Crystal & Symmetry & System & Functional & Remark & Result \\
\hline
MgO & Fm-3m & Re-for-Mg substitution (Re_Mg), most stable geometry for each charge state & hybrid DFT (HSE06) & the supercell may bias an open shell's anisotropy; not checked against measurements & change in formation energy at a hydrostatic volume change of -1.5% (charge 0) 54 meV; change in formation energy at a hydrostatic volume change of +1.5% (charge 0) -49 meV; change in formation energy at -2% biaxial strain in the (001) plane in the most favourable orientation (charge 0) 84 meV; change in formation energy at +2% biaxial strain in the (001) plane in the most favourable orientation (charge 0) -86 meV; change in formation energy at -1% strain under uniaxial stress along [110] in the most favourable orientation (charge 0) 13 meV; change in formation energy at +1% strain under uniaxial stress along [110] in the most favourable orientation (charge 0) -29 meV \\
wurtzite GaN & P63mc & Mg on Ga's site next to S on N's site, in its lowest form at each charge & hybrid DFT (HSE06) & not checked against measurements & change in formation energy at a hydrostatic volume change of -1.5% (charge 0) 269 meV; change in formation energy at a hydrostatic volume change of +1.5% (charge 0) -264 meV; change in formation energy at -2% biaxial strain in the (001) plane (charge 0) 620 meV; change in formation energy at +2% biaxial strain in the (001) plane (charge 0) -621 meV; change in formation energy at -1% strain under uniaxial stress along [100] (charge 0) 104 meV; change in formation energy at +1% strain under uniaxial stress along [100] (charge 0) -108 meV \\